Task: estimate the PET-OMAD-S (machine-learned potential) result for Sn2GeSeTe2 in P-3m1 (under biaxial strain of +1.6% in the (0001) plane).
Answer: energy relative to the unstrained cell 2.145 meV/atom and mean in-plane stress, positive in tension 0.805 GPa

Q: What does PET-OMAD-S (machine-learned potential) give for YSc4N5 (yttrium scandium nitride) in R-3m (-4.5% biaxial strain parallel to (0001), zero out-of-plane strain)?
A: The energy relative to the unstrained cell is 79.36 meV/atom and the mean in-plane stress, positive in tension is -26.20 GPa.

Task: estimate the PET-MAD-S 1.6 (machine-learned potential) result for double perovskite Ca2FeMoO6 (under biaxial strain of -1.5% in the (010) plane).
Answer: energy relative to the unstrained cell 4.723 meV/atom and mean in-plane stress, positive in tension -4.774 GPa

Q: What does SevenNet-0 (machine-learned potential) give for ZnN2O6 in Pa-3 (under biaxial strain of -3% in the (110) plane)?
A: The energy relative to the unstrained cell is 4.328 meV/atom and the mean in-plane stress, positive in tension is -1.853 GPa.

Q: What does Stillinger-Weber (force field) give for a 2D form of MoSSe (uniaxial strain of +1.5% in the sheet plane, transverse to the shortest primitive vector, no Poisson relaxation)?
A: The energy relative to the unstrained cell is 2.103 meV/atom and the uniaxial stress, positive in tension is 1.484 N/m.

Q: What does GGA-PBE give for In2ScAlO6 in Cm (-2% uniaxial strain along [100])?
A: The energy relative to the unstrained cell is 1.289 meV/atom and the uniaxial stress, positive in tension is -1.660 GPa.

Q: What does MACE-MPA-0 (machine-learned potential) give for ecandrewsite (zinc metatitanate) (under biaxial strain of +2.4% in the (11-20) plane)?
A: The energy relative to the unstrained cell is 9.327 meV/atom and the mean in-plane stress, positive in tension is 5.157 GPa.

Q: What does LDA give for ordered Ge0.25Si0.75O2 in Cmmm (+1.12% shear deformation between [010] and [001])?
A: The energy relative to the unstrained cell is 0.621 meV/atom and the shear stress is 2.202 GPa.

Q: What does r²SCAN give for a 2D form of InGe2SbS5 (strained +3.6% along both in-plane axes)?
A: The energy relative to the unstrained cell is 21.64 meV/atom and the mean in-plane stress, positive in tension is 6.320 N/m.

Task: estimate the GGA-PBEsol result for ordered Sn0.5Si0.5 in F-43m (under biaxial strain of -3% in the (111) plane).
Answer: energy relative to the unstrained cell 22.77 meV/atom and mean in-plane stress, positive in tension -4.700 GPa

Q: What does PET-MAD-S 1.6 (machine-learned potential) give for Sc3Ga5BAl3N12 in P31m (-3% biaxial strain parallel to (10-10), zero out-of-plane strain)?
A: The energy relative to the unstrained cell is 28.91 meV/atom and the mean in-plane stress, positive in tension is -14.43 GPa.

Task: estimate the PET-MAD-S 1.6 (machine-learned potential) result for Ba2SI2 in Ibam (under uniaxial strain of +3% in the [010] direction, other dimensions fixed).
Answer: energy relative to the unstrained cell 4.536 meV/atom and uniaxial stress, positive in tension 1.040 GPa